As1 Cd2 N3 Si2 (C2, monoclinic) by PBEsol (remark: doubtful: the cell and its end members may not have kept one structure) → ΔH_mix relative to CdSiAs₂ (I4̄2d) and CdSiN₂ (I4̄2d) 124.6 meV atom⁻¹
CdSiAsN (I212121) by HSE06 (remark: doubtful: it includes the strain energy of another functional's geometry) → ΔH_mix relative to CdSiAs₂ (I4̄2d) and CdSiN₂ (I4̄2d) 199.7 meV atom⁻¹